{"formula": "SrVO3", "sg": "P63/mmc, #194", "xc": "DFT-r2SCAN", "density [g/cm³]": 5.35, "decomposition energy ΔEd (compound minus competing phases) [meV per atom]": 20, "cohesive energy per atom [eV/atom]": 6.02, "electronic DOS g(EF) [per eV per atom]": 0.25}
{"formula": "CoInTeO5", "sg": "P21/c", "xc": "r2SCAN+U+rVV10", "density [g/cm³]": 5.91, "decomposition energy ΔEd (compound minus competing phases) [meV per atom]": 131}
{"formula": "BaGa3SbO5", "sg": "P41, #76", "xc": "DFT-r2SCAN", "density [g/cm³]": 3.89, "decomposition energy ΔEd (compound minus competing phases) [meV per atom]": 283, "cohesive energy per atom [eV/atom]": 4.54}
{"formula": "GaZr3N5", "sg": "Cmcm, #63", "xc": "DFT-r2SCAN", "density [g/cm³]": 6.55, "decomposition energy ΔEd (compound minus competing phases) [meV per atom]": 153, "cohesive energy per atom [eV/atom]": 6.27}
{"formula": "CrMoN2", "sg": "Pmn21, #31", "xc": "DFT-r2SCAN", "density [g/cm³]": 7.72, "decomposition energy ΔEd (compound minus competing phases) [meV per atom]": 45, "cohesive energy per atom [eV/atom]": 5.33}
{"formula": "Fe2Ga2Te5", "sg": "P4, #75", "xc": "r2SCAN+rVV10", "density [g/cm³]": 5.56, "decomposition energy ΔEd (compound minus competing phases) [meV per atom]": 78, "cohesive energy per atom [eV/atom]": 3.34}
{"formula": "Y3NiHfN5", "sg": "C2/m, #12", "xc": "DFT-r2SCAN", "density [g/cm³]": 7.49, "decomposition energy ΔEd (compound minus competing phases) [meV per atom]": 4, "cohesive energy per atom [eV/atom]": 6.35}
{"formula": "LaMnCo8Si4", "sg": "I4/mcm, #140", "xc": "DFT-r2SCAN", "density [g/cm³]": 7.29, "decomposition energy ΔEd (compound minus competing phases) [meV per atom]": 73, "cohesive energy per atom [eV/atom]": 4.92, "electronic DOS g(EF) [per eV per atom]": 0.33}
{"formula": "NiCr2GeO6", "sg": "R3, #146", "xc": "r2SCAN+U", "density [g/cm³]": 5.68, "decomposition energy ΔEd (compound minus competing phases) [meV per atom]": 25}
{"formula": "Li5CuO3", "sg": "P3m1, #156", "xc": "DFT-r2SCAN", "density [g/cm³]": 3.18, "decomposition energy ΔEd (compound minus competing phases) [meV per atom]": 137, "cohesive energy per atom [eV/atom]": 3.87}
{"formula": "NaGaAl2As2Se2", "sg": "P-4m2, #115", "xc": "DFT-r2SCAN", "density [g/cm³]": 3.81, "decomposition energy ΔEd (compound minus competing phases) [meV per atom]": 34, "cohesive energy per atom [eV/atom]": 3.59}
{"formula": "TiCr2Ir3", "sg": "P4/mmm", "xc": "DFT-r2SCAN", "density [g/cm³]": 14.23, "decomposition energy ΔEd (compound minus competing phases) [meV per atom]": 97, "cohesive energy per atom [eV/atom]": 5.93, "electronic DOS g(EF) [per eV per atom]": 0.95}
{"formula": "orthorhombic bixbyite manganese sesquioxide", "xc": "r2SCAN+U", "density [g/cm³]": 4.94, "decomposition energy ΔEd (compound minus competing phases) [meV per atom]": -12, "measured": "density = 4.89 g/cm³ (α, 298 K)"}
{"formula": "LaBi3O6", "sg": "Cmcm, #63", "xc": "r2SCAN+rVV10", "density [g/cm³]": 8.16, "cohesive energy per atom [eV/atom]": 4.84}
{"formula": "SrYAlTiO6", "sg": "P21", "xc": "DFT-r2SCAN", "density [g/cm³]": 5.22, "decomposition energy ΔEd (compound minus competing phases) [meV per atom]": 26, "cohesive energy per atom [eV/atom]": 6.64}
{"formula": "Hf4NbC5", "sg": "R-3m, #166", "xc": "DFT-r2SCAN", "density [g/cm³]": 11.78, "decomposition energy ΔEd (compound minus competing phases) [meV per atom]": 7, "cohesive energy per atom [eV/atom]": 8.00, "electronic DOS g(EF) [per eV per atom]": 0.21}